DFT results

According to PET-OMAD-S (machine-learned potential), La3Ag2Mg4Ca3 in Imm2 has a shear modulus (Hill average) of 17.40 GPa, a Young's modulus (Hill average) of 44.81 GPa, a highest zone-centre vibration of the computed cell of 220.2 cm⁻¹, an energy of mixing from CaMg2La and CaAg2La in the Fm-3m structure of 14.45 meV/atom, a Poisson's ratio (Hill average) of 0.287 and a longitudinal speed of sound in a polycrystal of 3.757 km/s. At the EAM (force field) level, Ti4MoCu3 in P4/mmm shows a shear modulus (Hill average) of 49.12 GPa, a Young's modulus (Hill average) of 130.2 GPa, an elastic constant C11 of 157.8 GPa, an elastic constant C12 of 108.5 GPa, an elastic constant C13 of 109.5 GPa and an elastic constant C33 of 147.0 GPa. At the PET-MAD-S 1.6 (machine-learned potential) level, PtKRbC2 in P3m1 shows a shear modulus (Hill average) of 18.24 GPa, a Young's modulus (Hill average) of 47.84 GPa, an elastic constant C11 of 47.53 GPa, an elastic constant C12 of 26.12 GPa, an elastic constant C13 of 4.54 GPa and an elastic constant C33 of 292.1 GPa. At the PBEsol level, LiPbAs in P4/nmm shows a shear modulus (Hill average) of 24.63 GPa, a Young's modulus (Hill average) of 63.03 GPa, an elastic constant C11 of 79.30 GPa, an elastic constant C12 of 34.42 GPa, an elastic constant C13 of 30.47 GPa and an elastic constant C33 of 79.72 GPa. At the PET-MAD-S 1.6 (machine-learned potential) level, PtGeTe in Pmn21 shows a shear modulus (Hill average) of 51.39 GPa, a Young's modulus (Hill average) of 132.9 GPa, a Poisson's ratio (Hill average) of 0.293, a longitudinal speed of sound in a polycrystal of 4.171 km/s, a transverse speed of sound in a polycrystal of 2.256 km/s and an elastic Debye temperature of 268.9 K. At the SevenNet-l3i5 (machine-learned potential) level, Sn2AlLiO6 in R3 shows a shear modulus (Hill average) of 79.61 GPa, a Young's modulus (Hill average) of 197.0 GPa, an elastic constant C11 of 252.9 GPa, an elastic constant C12 of 90.74 GPa, an elastic constant C13 of 59.21 GPa and an elastic constant C33 of 210.7 GPa. According to PBEsol, Sn5GeSe6 in C2/m has a shear modulus (Hill average) of 32.91 GPa, a Young's modulus (Hill average) of 82.69 GPa, a Poisson's ratio (Hill average) of 0.256, a longitudinal speed of sound in a polycrystal of 4.032 km/s, a transverse speed of sound in a polycrystal of 2.308 km/s and an elastic Debye temperature of 259.2 K. At the PBEsol level, Ga2CuAuTe2Se2 in C2 shows a shear modulus (Hill average) of 21.77 GPa, a Young's modulus (Hill average) of 58.32 GPa, a highest zone-centre vibration of the computed cell of 233.6 cm⁻¹, an energy of mixing from AuCuGa2Te4 and AuCuGa2Se4 in the I-42m structure of 9.282 meV/atom, a Poisson's ratio (Hill average) of 0.340 and a longitudinal speed of sound in a polycrystal of 3.670 km/s. According to PET-OMAD-S (machine-learned potential), TiSc2GeO7 in Cm has a shear modulus (Hill average) of 49.32 GPa, a Young's modulus (Hill average) of 132.4 GPa, a highest zone-centre vibration of the computed cell of 931.7 cm⁻¹, a Poisson's ratio (Hill average) of 0.343, a longitudinal speed of sound in a polycrystal of 7.330 km/s and a transverse speed of sound in a polycrystal of 3.587 km/s. According to PET-OMat-S (machine-learned potential), In3P2As in P-4m2 has a shear modulus (Hill average) of 29.33 GPa, a Young's modulus (Hill average) of 74.54 GPa, an elastic constant C11 of 100.0 GPa, an elastic constant C12 of 21.71 GPa, an elastic constant C13 of 41.22 GPa and an elastic constant C33 of 79.48 GPa. According to PET-OMAD-S (machine-learned potential), PbSn3 in Pm-3m has a shear modulus (Hill average) of 5.43 GPa, a Young's modulus (Hill average) of 15.72 GPa, a highest zone-centre vibration of the computed cell of 88.99 cm⁻¹, an energy of mixing from Pb and Sn in the Fm-3m structure of 4.834 meV/atom and a Poisson's ratio (Hill average) of 0.448. According to PET-MAD-S 1.6 (machine-learned potential), Al2SrPo4 in I422 has a shear modulus (Hill average) of 13.61 GPa, a Young's modulus (Hill average) of 34.42 GPa, an elastic constant C11 of 31.56 GPa, an elastic constant C12 of 19.47 GPa, an elastic constant C13 of 15.39 GPa and an elastic constant C33 of 62.41 GPa.